Calculated properties

Task: estimate the harmonic transition-state theory on RPBE//rev-vdW-DF2 result for the formation of CH2CH2I* and H* from CH3CH2I* on the Mo(110) slab with Cp preadsorbed at a surface density of 2.3 nm⁻² (1.75 nm² cell) (remark: any barrier to entering the layer is left out; the saddle is mainly another motion than the bond's breaking; further bonds break past the saddle).
Answer: log10 γ (reaction probability per gas-phase collision with the surface, no blocking by the layer, 300 °C) -3.6

Q: What does harmonic transition-state theory on RPBE//rev-vdW-DF2 give for the elementary step N2H4* → NH2NH* + H* on C2H5-covered Ru(0001) with 5.9 preadsorbed C2H5 per nm² (1.02 nm² cell) (remark: any barrier to entering the layer is left out)?
A: The log10 γ (reaction probability per gas-phase collision with the surface, no blocking by the layer, 300 °C) is -14.6.

Task: estimate the harmonic transition-state theory on rev-vdW-DF2 result for HCOOH* dissociation into CHOH* + O* on the Rh(111) surface at an acac coverage of 1.3 nm⁻² (1.57 nm² cell, acac: acetylacetonate) (remark: this method missed its lab check on clean surfaces' barriers; the barrier may be too high, as the path starts above the reactants' lowest state; any barrier to entering the layer is left out).
Answer: log10 γ (reaction probability per gas-phase collision with the surface, no blocking by the layer, 300 °C) -6.5

Task: estimate the harmonic transition-state theory on r2SCAN+rVV10//rev-vdW-DF2 result for the reaction HCOOH* → HCO* + OH* on Ir(111) precovered with 2.5 Me-amd per nm² (1.61 nm² cell, Me-amd: N,N'-dimethylacetamidinate) (remark: the same calculation in rev-vdW-DF2 missed its lab check on clean surfaces' barriers; any barrier to entering the layer is left out).
Answer: log10 γ (reaction probability per gas-phase collision with the surface, no blocking by the layer, 300 °C) 0.0